[LAK ΔSCF on r²SCAN geometries] Mo(110)/a-Al2O3/Mo(110) stack with 6.2 extra O atoms per nm², Al atom (bonded to 5 O at 1.81 to 1.94 Å; bonded to the added O; 2.6 Å into the amorphous Al2O3 from the electrode's outer plane) at interstitial O (1.1 Å outside the electrode's outer plane) in a stack (remark: atoms' shifts narrowly missed their lab check; one small model of the interface; the stack has a lower, rebuilt form; the oxide's binding energies are probably too high): Al 2p BE (vs. EF, calibrated to one measured line) = 75.16 eV